Calculations on an O atom (bonded to 1 Ga and 3 Zn; 3.09 Å from the defect) at an O vacancy holding one H (charge +1; as H on metal; the missing O was bonded to 1 Ga and 2 Zn; nearest metals Ga at 1.7 Å, Zn at 2.2 Å, Zn at 2.3 Å, Ga at 3.2 Å and Ga at 3.4 Å) in amorphous InGaZnO4 with LAK on r2SCAN geometries (remark: such values missed their lab check; a learned potential made the glass) yield a ¹⁷O quadrupole coupling C_Q (eQV_zz/h) of -2.27 MHz.
Calculations on tetrakis(dimethylamido)hafnium adsorbed on a full inhibitor layer of acetic acid (bound by AcOH → C2H3O2* + ½ H2; 7.6 per nm²), less one molecule per cell, on Ru (0001), bare (in-plane cell area 1.57 nm²) with r2SCAN+rVV10 yield a minimum distance between hydrogen atoms of the molecule and hydrogen atoms of the inhibitors of 2.21 angstrom, a Δz of the precursor's Hf from the undisturbed layer's top heavy atom, positive above it of 4.0 angstrom and a net QTAIM (Bader) charge of the adsorbed species of 0.01 e.
Calculations on an O atom (bonded to 2 Ga and 2 Zn; 2.97 Å from the defect) at an O vacancy holding one H (charge +1; as H on metal; the missing O was bonded to 2 Ga and 1 Zn; nearest metals Ga at 1.8 Å, Zn at 2.3 Å, Ga at 2.3 Å, Zn at 3.1 Å and Ga at 3.1 Å) in amorphous multicomponent oxide with In, Ga and Zn cations in a mole ratio of 1:3:6 with r²SCAN (remark: not checked against measurements; a learned potential made the glass; without the cell's charged background, about 0.2 eV higher per unit of positive charge; with the core hole its sign may differ) yield a ΔE$_{B}$(O 1s, initial state) with respect to the pristine-film O average of 1.25 eV and an initial-state oxygen 1s core-electron binding energy minus that of the same atom without the defect of 0.33 eV.
With ωB97M-V//ωB97X-D3(BJ), we obtain for gaseous Lu(OH)2 (name: dihydroxolutetium) (remark: not checked against measurements) an ionisation energy (vertical) of 6.09 eV, an adiabatic ionisation potential (AIP) of 6.03 eV, a vertical electron affinity EA_v of 0.85 eV, an adiabatic electron affinity (AEA) of 0.94 eV and a vertical photodetachment energy of the anion of 0.94 eV.
With rev-vdW-DF2, we obtain for Nb(CH$_{3}$)$_{3}$Cl* → Nb(CH$_{3}$)$_{3}$* + Cl* on the Si-terminated NbSi$_{2}$(10$\bar{1}$2) surface (remark: the barrier may be far too high, as the path may not begin at the reactant's lowest pose) a Nb-Cl bond length in the transition state (breaking bond) of 2.93 angstrom, a ν$_{imag}$ of the transition state (magnitude, slab frozen) of 107 cm⁻¹, a net charge on the adsorbate at the saddle point (Bader partitioning) of -0.85 e and a ZPE(TS) − ZPE(reactant state) of 0.04 eV.
Calculations on wurtzite GaN in which Be replaces 4.17% of the cations and O replaces 4.17% of the anions (no applied stress, one SQS realization with cell contents Ga$_{46}$Be$_{2}$N$_{46}$O$_{2}$) with r²SCAN (remark: not checked against measurements) yield a v$_{L}$ along c at constant D of 8.17 km/s.
Calculations on the aqueous conversion of [TaOF3(OH)(H2O)]⁻ (distorted octahedral, singlet) to [TaOF3(OH)]⁻ (square pyramidal, singlet) (balanced by liquid water) with ωB97M-V/SMD//B3LYP-D4 with no outer waters (remark: not checked against measurements) yield a standard-state Gibbs free energy change (25 °C) of 13.9 kJ mol⁻¹.
With RPBE on rescaled r2SCAN geometries, we obtain for interstitial H in IrSi (Pnma) (most stable site, H taken from H2 gas) (remark: not checked against measurements) an E$_{sol}$ (no ZPE) of 0.72 eV and a solution energy including r2SCAN zero-point energy of 0.73 eV.
With r2SCAN+rVV10//rev-vdW-DF2, we obtain for the surface dissociation step AlH$_{3}$F* + * → AlH$_{2}$F* + H* on Al/Rh-terminated RhAl(110) (remark: the same calculation in rev-vdW-DF2 missed its lab check) an E$_{a}$ from the adsorbed reactant of 0.07 eV.
With r2SCAN+rVV10, we obtain for the reaction Si-O + H2O → Si-OH + H-O of one molecule with one Si-O bond in amorphous-phase MgSiO$_{3}$ (at one 1.62 Å bond picked as typical, with the attacked Si bonded to 4 O, and the leaving O to 1 Si and 2 Mg at angles of 98° and 130° to the bond, in the product) (remark: a learned potential made the glass; other bonds change too; the attacked bond doesn't fully break) a d(Si–O) between the attacked and leaving atoms of 1.76 angstrom, a d(Si–O) between the attacked atom and the O from the molecule of 1.82 angstrom, an O(molecule)–H(transferred) distance of 3.15 angstrom and a distance between the leaving O and the transferred H of 1.00 angstrom.
With r²SCAN, we obtain for V_O+NH near the interface of amorphous SiO$_{2}$ on amorphous InGaZnO$_{4}$ (at a depth of 3.3 Å in amorphous InGaZnO$_{4}$ from interface 1) (remark: one site in one model; the glass itself may hold the carrier; the passivant doesn't stay bonded at the defect; includes a wider rearrangement of the stack; an unsure charge correction; the same calculation in HSE06 missed its lab check) a +4/+2 trap level above the valence band edge of amorphous InGaZnO$_{4}$ of 0.53 eV and a +2/0 trap level above the valence band edge of amorphous InGaZnO$_{4}$ of 0.87 eV.
With RPBE//r2SCAN+rVV10, we obtain for the reaction CoCp(CO)2 → Co(C5H5)(CO)* + CO* (CoCp(CO)2 = dicarbonyl(cyclopentadienyl)cobalt) on W (110), bare (in-plane cell area 1.13 nm²) (remark: not checked against measurements) an adsorbed-product state energy with respect to the isolated reactants (with annealing of the surface) of -2.88 eV.
With ωB97M-V//ωB97X-D3(BJ), we obtain for the unimolecular decomposition SiH$_{2}$(CF$_{3}$)⁻ → H⁻ + SiH(CF$_{3}$) in vacuum (remark: not checked against measurements) an E$_{diss}$ at 0 K of 4.24 eV.
Calculations on the gas-phase ion-pair formation e⁻ + GaMe(OH) → Ga(OH)⁺ + CH3⁻ + e⁻ with CCSD(T)//ωB97X-D3(BJ) (remark: not checked against measurements) yield a thermochemical onset at 0 K of 10.47 eV.
With r²SCAN, we obtain for an O atom (neighbours In at 2.13 Å (which has 5 O), In at 2.16 Å (5 O), Ga at 2.20 Å (5 O), In at 2.33 Å (5 O); 2.44 Å from the defect) at an O vacancy (charge +2; the missing O was bonded to 4 In; nearest metals In at 2.1 Å, In at 2.5 Å, In at 2.6 Å, In at 2.7 Å and Zn at 3.6 Å) in amorphous multicomponent oxide with In, Ga and Zn cations in a mole ratio of 2:1:1 (remark: not checked against measurements; a learned potential made the glass; without the cell's charged background, about 0.2 eV higher per unit of positive charge; with the core hole its sign may differ) a ΔE$_{B}$(O 1s, initial state) with respect to the pristine-film O average of 0.51 eV and an initial-state oxygen 1s core-electron binding energy minus that of the same atom without the defect of 0.55 eV.
With LDA, we obtain for polar orthorhombic (Pca21) Hf0.5Zr0.5O2 with Ti on 6.25% of the cation sites (stress-free, one quasi-random Hf15Zr15Ti2O64 cell, single domain, axis 1 the long one and 3 along the polarization as counted from fluorite) (remark: not checked against measurements) an elastic constant C$_{44}$ of 89 GPa, an elastic constant C$_{55}$ of 93 GPa and an elastic constant C$_{66}$ of 135 GPa.